Simulation summary

tetragonal Hf₀.₅Zr₀.₅O₂ (P42/nmc) whose cation sites are 6.25% Al and 3.12% Ce and whose O sites are 1.56% vacant for charge compensation, stress-free, Zr₁₅Hf₁₄Al₂CeO₆₃ SQS supercell, one configuration by DFT-LDA (remark: not checked against measurements; the tetragonal cell is distorted, and is tetragonal only on average) → shortest axis of the pseudocubic unit cell 5.021 Å, intermediate pseudocubic lattice parameter 5.039 Å, longest cell edge in the pseudocubic setting 5.130 Å
tetragonal Hf₀.₅Zr₀.₅O₂ in P42/nmc with Sc at 6.25% of the cation sites, compensating O vacancies at 1.56% and non-compensating O vacancies at 3.12% of the O sites, stress-free, Hf₁₅Zr₁₅Sc₂O₆₁ SQS supercell, one configuration by DFT (r2SCAN) (remark: not checked against measurements) → shortest axis of the pseudocubic unit cell 5.077 Å, intermediate pseudocubic lattice parameter 5.081 Å, longest cell edge in the pseudocubic setting 5.186 Å
tetragonal (P42/nmc) ZrO2 with Ge on 6.25% of the cation sites, clamped to the polar phase's (111) plane at 0% biaxial strain, in its own lowest orientation, one quasi-random Zr30Ge2O64 cell by DFT (r2SCAN) (remark: not checked against measurements) → shortest axis of the pseudocubic unit cell 5.074 Å, intermediate pseudocubic lattice parameter 5.087 Å, longest cell edge in the pseudocubic setting 5.243 Å
monoclinic (P21/c) HfO2 with Y on 6.25% of the cation sites and Ta on 6.25% of the cation sites, stress-free, one quasi-random Hf28Y2Ta2O64 cell by r2SCAN+rVV10 (remark: not checked against measurements) → shortest axis of the pseudocubic unit cell 5.100 Å, intermediate pseudocubic lattice parameter 5.195 Å, longest cell edge in the pseudocubic setting 5.266 Å
Ge:ZrO₂ in the antipolar Pbca phase, 3.12 cation% Ge, stress-free, Zr₃₁GeO₆₄ SQS supercell, one configuration by DFT (r2SCAN) (remark: not checked against measurements) → shortest axis of the pseudocubic unit cell 5.040 Å, intermediate pseudocubic lattice parameter 5.089 Å, longest cell edge in the pseudocubic setting 5.254 Å
polar orthorhombic (Pca21) ZrO2 with Sc on 6.25% of the cation sites and compensating vacancies on 1.56% of the O sites, clamped to the polar phase's (111) plane at -2% biaxial strain, in its own lowest orientation, one quasi-random Zr30Sc2O63 cell by r2SCAN+rVV10 (remark: not checked against measurements) → shortest axis of the pseudocubic unit cell 5.030 Å, intermediate pseudocubic lattice parameter 5.062 Å, longest cell edge in the pseudocubic setting 5.213 Å
vacancy-compensated Lu-doped HfO₂ in the antipolar Pbca structure, 6.25% Lu on cation sites, 1.56% V_O on O sites, stress-free, Hf₃₀Lu₂O₆₃ SQS supercell, one configuration by DFT (PBEsol) (remark: not checked against measurements) → shortest axis of the pseudocubic unit cell 5.003 Å, intermediate pseudocubic lattice parameter 5.070 Å, longest cell edge in the pseudocubic setting 5.226 Å
strontium-doped monoclinic ZrO₂ (P21/c) with a dopant cation fraction of 6.25%, compensating oxygen vacancies at a site fraction of 3.12% and the dopants filling neighboring cation planes one by one along the polar phase's c direction, fully relaxed Zr₃₀Sr₂O₆₂ supercell by hybrid DFT (HSE06) (remark: not checked against measurements) → shortest axis of the pseudocubic unit cell 5.190 Å, intermediate pseudocubic lattice parameter 5.215 Å, longest cell edge in the pseudocubic setting 5.327 Å
vacancy-compensated Gd-doped Hf₀.₅Zr₀.₅O₂ (monoclinic, P21/c) with 6.25% Gd on cation sites and 1.56% vacancies on O sites, epitaxially strained to the (001) plane of the polar phase at 0% biaxial strain, in its own lowest-energy orientation, single Hf₁₅Zr₁₅Gd₂O₆₃ SQS by DFT (PBEsol) (remark: not checked against measurements) → shortest axis of the pseudocubic unit cell 5.053 Å, intermediate pseudocubic lattice parameter 5.259 Å, longest cell edge in the pseudocubic setting 5.307 Å
monoclinic (P21/c) Hf0.5Zr0.5O2 with La on 12.5% of the cation sites and compensating vacancies on 3.12% of the O sites, clamped to the polar phase's (001) plane at +2% biaxial strain, in its own lowest orientation, one quasi-random Hf14Zr14La4O62 cell by DFT-LDA (remark: not checked against measurements) → shortest axis of the pseudocubic unit cell 5.158 Å, intermediate pseudocubic lattice parameter 5.169 Å, longest cell edge in the pseudocubic setting 5.332 Å
P42/nmc tetragonal Hf₀.₅Zr₀.₅O₂, Al on 12.5% of cation sites, compensating O vacancies on 3.12% of O sites, stress-free, Hf₁₄Zr₁₄Al₄O₆₂ SQS supercell, one configuration by r2SCAN+rVV10 (remark: not checked against measurements; the tetragonal cell is distorted, and is tetragonal only on average) → shortest axis of the pseudocubic unit cell 5.029 Å, intermediate pseudocubic lattice parameter 5.059 Å, longest cell edge in the pseudocubic setting 5.138 Å
tetragonal (P42/nmc) Hf0.5Zr0.5O2 with Y on 6.25% of the cation sites, compensating vacancies on 1.56% of the O sites and uncompensated vacancies on 1.56% of the O sites, stress-free, one quasi-random Hf15Zr15Y2O62 cell by r2SCAN+rVV10 (remark: not checked against measurements) → shortest axis of the pseudocubic unit cell 5.080 Å, intermediate pseudocubic lattice parameter 5.085 Å, longest cell edge in the pseudocubic setting 5.161 Å
antipolar orthorhombic (Pbca) Hf0.5Zr0.5O2 with Ge on 3.12% of the cation sites and uncompensated vacancies on 3.12% of the O sites, stress-free, one quasi-random Zr16Hf15GeO62 cell by DFT (PBEsol) (remark: not checked against measurements) → shortest axis of the pseudocubic unit cell 4.997 Å, intermediate pseudocubic lattice parameter 5.070 Å, longest cell edge in the pseudocubic setting 5.235 Å
tin-doped Hf₀.₅Zr₀.₅O₂, monoclinic P21/c polymorph, 6.25% cation-site doping, epitaxially strained to the (001) plane of the polar phase at 0% biaxial strain, in its own lowest-energy orientation, single Hf₁₅Zr₁₅Sn₂O₆₄ SQS by DFT-LDA (remark: not checked against measurements) → shortest axis of the pseudocubic unit cell 4.996 Å, intermediate pseudocubic lattice parameter 5.201 Å, longest cell edge in the pseudocubic setting 5.219 Å
P42/nmc tetragonal HfO₂, Pb on 3.12% of cation sites, compensating O vacancies on 1.56% of O sites, stress-free, Hf₃₁PbO₆₃ SQS supercell, one configuration by DFT (PBEsol) (remark: not checked against measurements; the tetragonal cell is distorted, and is tetragonal only on average) → shortest axis of the pseudocubic unit cell 5.076 Å, intermediate pseudocubic lattice parameter 5.088 Å, longest cell edge in the pseudocubic setting 5.145 Å
vacancy-compensated Nd-doped Hf₀.₅Zr₀.₅O₂ (monoclinic, P21/c) with 12.5% Nd on cation sites and 3.12% vacancies on O sites, stress-free, Hf₁₄Zr₁₄Nd₄O₆₂ SQS supercell, one configuration by r2SCAN+rVV10 (remark: not checked against measurements) → shortest axis of the pseudocubic unit cell 5.178 Å, intermediate pseudocubic lattice parameter 5.245 Å, longest cell edge in the pseudocubic setting 5.325 Å
monoclinic (P21/c) HfO2 with Al on 6.25% of the cation sites and compensating vacancies on 1.56% of the O sites, clamped to the polar phase's (111) plane at -2% biaxial strain, in its own lowest orientation, one quasi-random Hf30Al2O63 cell by r2SCAN+rVV10 (remark: not checked against measurements; the monoclinic phase is strongly distorted) → shortest axis of the pseudocubic unit cell 5.001 Å, intermediate pseudocubic lattice parameter 5.134 Å, longest cell edge in the pseudocubic setting 5.308 Å
vacancy-compensated Ca-doped HfO₂ (monoclinic, P21/c) with 3.12% Ca on cation sites and 1.56% vacancies on O sites, epitaxially strained to the (001) plane of the polar phase at 0% biaxial strain, in its own lowest-energy orientation, single Hf₃₁CaO₆₃ SQS by DFT (PBEsol) (remark: not checked against measurements) → shortest axis of the pseudocubic unit cell 5.021 Å, intermediate pseudocubic lattice parameter 5.232 Å, longest cell edge in the pseudocubic setting 5.274 Å
vacancy-compensated Mg-doped ZrO₂ in the antipolar Pbca structure, 3.12% Mg on cation sites, 1.56% V_O on O sites, epitaxially strained to the (001) plane of the polar phase at +1% biaxial strain, in its own lowest-energy orientation, single Zr₃₁MgO₆₃ SQS by r2SCAN+rVV10 (remark: not checked against measurements) → shortest axis of the pseudocubic unit cell 4.997 Å, intermediate pseudocubic lattice parameter 5.109 Å, longest cell edge in the pseudocubic setting 5.314 Å
antipolar Pbca ZrO₂ co-doped with 6.25% Al and 6.25% Ga on the cation sublattice and charge-compensated by 3.12% vacancies on the O sublattice, stress-free, Zr₂₈Al₂Ga₂O₆₂ SQS supercell, one configuration by DFT-LDA (remark: not checked against measurements) → shortest axis of the pseudocubic unit cell 4.986 Å, intermediate pseudocubic lattice parameter 5.011 Å, longest cell edge in the pseudocubic setting 5.138 Å
Al,Ge-codoped m-Hf₀.₅Zr₀.₅O₂ (P21/c), 12.5% Al and 6.25% Ge per cation site, compensating V_O on 3.12% of O sites, stress-free, Hf₁₃Zr₁₃Al₄Ge₂O₆₂ SQS supercell, one configuration by DFT (PBEsol) (remark: not checked against measurements) → shortest axis of the pseudocubic unit cell 5.078 Å, intermediate pseudocubic lattice parameter 5.110 Å, longest cell edge in the pseudocubic setting 5.264 Å
Y-W co-doped m-Hf₀.₅Zr₀.₅O₂ (P21/c), 12.5 cat% Y and 6.25 cat% W, stress-free, Hf₁₃Zr₁₃Y₄W₂O₆₄ SQS supercell, one configuration by DFT-LDA (remark: not checked against measurements) → shortest axis of the pseudocubic unit cell 5.093 Å, intermediate pseudocubic lattice parameter 5.182 Å, longest cell edge in the pseudocubic setting 5.231 Å
antipolar orthorhombic HfO₂ (space group Pbca) in which zirconium substitutes for 50% of the cations by filling consecutive cation layers one at a time (layers normal to b of the polar phase), fully relaxed Hf₁₆Zr₁₆O₆₄ supercell by DFT-LDA → shortest axis of the pseudocubic unit cell 4.968 Å, intermediate pseudocubic lattice parameter 5.016 Å, longest cell edge in the pseudocubic setting 5.193 Å
tetragonal (P42/nmc) Hf0.5Zr0.5O2 with Nd on 18.8% of the cation sites and compensating vacancies on 4.69% of the O sites, stress-free, one quasi-random Hf13Zr13Nd6O61 cell by DFT-LDA (remark: not checked against measurements; the tetragonal cell is distorted, and is tetragonal only on average; nearer to cubic than to tetragonal) → shortest axis of the pseudocubic unit cell 5.114 Å, intermediate pseudocubic lattice parameter 5.117 Å, longest cell edge in the pseudocubic setting 5.120 Å